First-principles data

With SCAN+rVV10, we obtain for Ta3Mn2Ni (space group Cmmm) a calculated E_gap of 0.0 eV.